PET-OMAD-S+D3(BJ) (machine-learned potential) predicts that a sheet of WMoS3Se (Cm) (1 layer) has a cleavage energy Ecl of 0.89 J m-2.